Mg3ZnSe4 in P-43m by r2SCAN -> κ_lat along the a axis at 300 K from the phonon Boltzmann equation in r2SCAN 16.24 W/mK, b-axis lattice thermal conductivity at 300 K from the Boltzmann transport equation with r2SCAN 16.24 W/mK, κL along c at 300 K (r2SCAN-BTE) 16.24 W/mK, phonon mean free path at 50% cumulative lattice thermal conductivity at 300 K (BTE, r2SCAN) 132.3 nm, direction-averaged phonon thermal conductivity of the isotopically pure crystal at 300 K from the Boltzmann transport equation with r2SCAN 17.41 W/mK, 4-phonon to total scattering rate ratio for heat-carrying modes (phonon BTE, r2SCAN, 300 K) 14.6 %
monoclinic C3 Ti2 Zr2 in C2/m by r2SCAN with the coupling to phonons -> linear specific heat coefficient γel (r2SCAN, incl. any SOC correction) 7.89 mJ/(mol K²)
cubic Ni6 Sb1 Zn1(110) slab in Fm-3m by r2SCAN -> E_vac − EF 4.30 eV
ThScSn in I4/mmm by PBEsol -> magnetic moment 0.00 μ_B/atom